Computed values

tetragonal CuMo₈ (I4/mmm) | PBEsol (remark: without LO-TO splitting) | highest zone-center phonon 254 cm⁻¹
orthorhombic C₆H₉FO₄ (P2₁2₁2₁) | rVV10 (remark: without LO-TO splitting) | highest zone-center phonon 3309 cm⁻¹
trigonal Ni₉Cd₃CN₂ (P3̄m1) | SevenNet-0 (machine-learned potential) (remark: without LO-TO splitting) | highest zone-center phonon 650 cm⁻¹
TiTa4Co5 (P4/mmm) | PET-OMat-S (machine-learned potential) (remark: without LO-TO splitting) | highest zone-center phonon 268 cm⁻¹